Calculations on SF6 adsorbed on α-cristobalite SiO2(101) with 2.4 OSiMe3 and 2.4 OH per nm² (coverage 0.61 per nm², intact) with r2SCAN+rVV10 (remark: one of several forms of this termination) yield a shortest nonbonded distance from adsorbate F to surface H of 2.59 Å and a largest change in S-F bond length on adsorption of 0.004 Å.